Calculations on CuGeO3 [R-3] with r2SCAN shifted to the HSE06 gap yield a long-wavelength index of refraction of 1.64, a high-frequency dielectric constant of 2.69, a refractive index n (λ = 589 nm) of 1.67, a static electronic birefringence of 0.062, an optical anisotropy Δn (589 nm) of 0.072 and an Abbe number V_d of 26. Measurements on CuGeO3 (Pmma) find an electronic permittivity of 3.5 (along x).